{"formula": "tetragonal Sc3V3Tl2C2", "sg": "P-4m2", "case": "(110) biaxial strain, ε = +1%", "xc": "GGA-PBE", "DOS near E_F (about ±0.2 eV) [states/eV per atom]": 0.562, "spin polarization near E_F [%]": -0.79, "maximum site-projected spin moment [μB]": 1.094, "strain energy per atom [meV per atom]": 2.313, "average in-plane stress (tensile positive) [GPa]": 2.396}